First-principles data

## TlPbNdBr6 in #163
r2SCAN+rVV10 results
hole effective mass in the ab plane: 0.89 m_0
hole eff. mass (c direction): 1.3 m_0

## CsTlBr4 in #19
r2SCAN+rVV10 results
mean atomic volume: 36.8 Å³ per atom

## C2H2Cl2N2PbS2 in #19
r2SCAN+rVV10 results
number of 6s electrons per lead atom in filled states: 2.0
VBM-referenced center of mass of the occupied Pb 6s partial DOS: -6.18 eV
number of 6p electrons per lead atom in filled states: 1.1
VBM-referenced center of mass of the occupied Pb 6p partial DOS: -2.83 eV
number of 2p electrons per carbon atom in filled states: 2.4
VBM-referenced center of mass of the occupied C 2p partial DOS: -5.64 eV

## Sc8CTe4S3 in R-3m
r²SCAN results
optical absorption per unit volume of a small spherical particle in water between 400 and 700 nm: 16 μm²/μm³
optical absorption per unit volume of a small spherical particle in water between 700 and 1350 nm: 9.4 μm²/μm³

## SrRu2Ga5 in #71
r²SCAN results
E_form: -0.36 eV per atom

## ScInO in #166
r²SCAN results
average volume of scandium atoms by Bader partitioning: 10.2 Å³
average volume of indium atoms by Bader partitioning: 29.1 Å³
average volume of oxygen atoms by Bader partitioning: 13.6 Å³

## Zr3MnAl3Ge2 in #189
r²SCAN results
magnetic moment: 0.00 μ_B/atom

## Y3Rh4B4C3 in #139
r²SCAN results
interband ε_2 averaged over 800–2500 nm: 24

## ZnGaBi in #216
r²SCAN results
Drude plasma frequency: 1.13 eV
root mean square (RMS) electron velocity on the Fermi surface: 5.32 ×10⁵ m/s
ρ·λ: 229 ×10⁻¹⁶ Ω m²

## TbAg2In in #225
r²SCAN results
Drude plasma frequency: 4.96 eV
root mean square (RMS) electron velocity on the Fermi surface: 7.65 ×10⁵ m/s
ρ·λ: 16.3 ×10⁻¹⁶ Ω m²

## BaGeF6 in #225
r2SCAN shifted to the HSE06 gap results
zero-frequency electronic refractive index: 1.34
ε_inf: 1.79
refractive index n (λ = 589 nm): 1.34
Abbe number V_d: 98
lowest photon energy with direct absorption coefficient α_dir ≥ 1 μm⁻¹: 9.39 eV
calculated absorption onset relative to the band gap: 0.73 eV

## Zn3OF4 in #9
r2SCAN shifted to the HSE06 gap results
refractive index (589 nm, 11° from c): 1.62
589 nm refractive index along an indicatrix axis inclined at 31° to a: 1.65
index of refraction along b at a wavelength of 589 nm: 1.66

## C15H9Br3N2O4S in #2
r²SCAN results
r2SCAN band gap without spin-orbit coupling: 2.68 eV

## ScMg4Au5 in P4/mmm
r²SCAN results
N(E_F): 0.35 per eV per atom

## Rb2GeTeSe2 in #12
r2SCAN+rVV10 results
electron effective mass m*: 0.97 m_0

## BaCuSb2 in #63
r2SCAN+rVV10 results
elastic modulus c11: 74.0 GPa
elastic modulus c12: 36.2 GPa
elastic modulus c13: 49.1 GPa
elastic modulus c22: 103 GPa
elastic modulus c23: 28.6 GPa
elastic modulus c33: 91.4 GPa

## Ba2Y2Zn8O13 in #8
r²SCAN results
E_above_hull: 45 meV per atom
atomisation energy per atom: 4.68 eV per atom
density: 5.53 g/cm³

## LiWSb2O8 in #65
HSE results
maximum absolute local magnetic moment on W (atomic-sphere integration): 0.41 Bohr magnetons

## VMo4 in #166
r²SCAN results
imaginary part of the interband dielectric function at 3 eV: 23
imaginary part of the interband dielectric function at 5 eV: 17

## C14H20N2NiO8S2 in #2
r2SCAN+rVV10 shifted to the HSE06 gap results
589 nm refractive index along an indicatrix axis inclined at 3° to b: 1.57
589 nm refractive index along an indicatrix axis inclined at 29° to a: 1.84
refractive index (589 nm, 30° from c): 2.01

## NH4FeCl4 in #88
r2SCAN+U+rVV10 results
mean atomic volume: 17.5 Å³ per atom

## BaPaTaS6 in #163
r2SCAN with spin–orbit coupling results
SOC-induced valence-band spin splitting: 0.00 meV
linear-in-k valence-band spin-splitting parameter: 0.00 eV Å
energy separation of the spin-split conduction bands: 0.00 meV
conduction-band spin-splitting coefficient α: 0.00 eV Å

## LiNd4Ge4 in #62
r²SCAN results
Nd-5d N(E_F) per eV per Nd atom: 0.72
Ge-4s N(E_F) per eV per Ge atom: 0.006
Ge-4p N(E_F) per eV per Ge atom: 0.14

## Rb2AgPu3O12 in R-3m
r2SCAN shifted to the HSE06 gap results
calculated absorption onset relative to the band gap: 0.11 eV
lowest photon energy with direct absorption coefficient α_dir ≥ 10 μm⁻¹: 2.82 eV
absorption coefficient at 589 nm from direct transitions: 0.00 per μm
theoretical maximum power conversion efficiency of a 0.5 μm thick solar cell from direct absorption: 15.8 %